First-principles data

Within MACE-MPA-0 (machine-learned potential), Ca2O6PbTi in Fm-3m is found to have a formation energy of -2.41 eV/atom.
HfOsCoGa in F-43m was studied in r²SCAN (remark: doubtful), where its formation energy equals -0.39 eV/atom.
Within TM, ordered Rb2Se0.5S2.5 in Cm is found to have a formation energy of -0.93 eV/atom.
Within LDA, Sc2TiGeO7 in Cm is found to have a formation energy of -3.27 eV/atom.
ordered Sn0.25Ge0.75 in R-3m was studied in LDA, where its formation energy equals 0.05 eV/atom.
ordered Mg0.5Hg0.5S in R-3m was studied in MACE-MPA-0 (machine-learned potential), where its formation energy equals -0.72 eV/atom.
Within r²SCAN, ordered HgBeS0.5Se1.5 in P3m1 is found to have a formation energy of -0.50 eV/atom.
Ag3Ti2 in C2/m was studied in SevenNet-l3i5 (machine-learned potential), where its formation energy equals 0.01 eV/atom.
C2N2Ti3V in R-3m was studied in HSE06 (remark: doubtful: it includes the strain energy of another functional's geometry), where its formation energy equals -1.24 eV/atom.
In experiments on AlF3 (R-3c), the formation enthalpy is -1498 kJ/mol (single crystal). Within RPA@r2SCAN, rhombohedral AlF3 is found to have a formation energy of -3.83 eV/atom.
AgAu2In2 in P-3m1 was studied in PBEsol, where its formation energy equals -0.17 eV/atom.
Within TPSS, Cu4NiZr in F-43m (remark: doubtful: it includes the strain energy of another functional's geometry) is found to have a formation energy of -0.16 eV/atom.
Y2Pt3Si in R-3m was studied in optB88-vdW, where its formation energy equals -1.12 eV/atom.
Within HSE06, BIr in Pnma (remark: doubtful: it includes the strain energy of another functional's geometry) is found to have a formation energy of -0.33 eV/atom.
CeCoIrO6 in P312 was studied in HSE06, where its formation energy equals -1.76 eV/atom.
CsHf2N3 in P-3m1 was studied in r²SCAN, where its formation energy equals -1.55 eV/atom.
ordered In0.4Ga0.2Al0.4N in I-4m2 was studied in optB88-vdW (remark: doubtful: it includes the strain energy of another functional's geometry), where its formation energy equals -0.85 eV/atom.
Within optB88-vdW, Al2O3S3Si2 in P1 (remark: doubtful: it includes the strain energy of another functional's geometry) is found to have a formation energy of -1.86 eV/atom.
ordered FrBa0.5Sr0.5F3 in Fm-3m was studied in r²SCAN, where its formation energy equals -3.60 eV/atom.
Within optB86b-vdW, Al3PdSi2Zr3 in P-62m is found to have a formation energy of -0.74 eV/atom.
BiCu3S4 in I-42m was studied in TM (remark: doubtful: it includes the strain energy of another functional's geometry), where its formation energy equals -0.17 eV/atom.
In5IrZr in P4/mmm was studied in r²SCAN, where its formation energy equals -0.31 eV/atom.
Within HSE06, LaNiZnAl in R3m is found to have a formation energy of -0.46 eV/atom.
Within r²SCAN, AgBr3INa3 in Cm is found to have a formation energy of -1.41 eV/atom.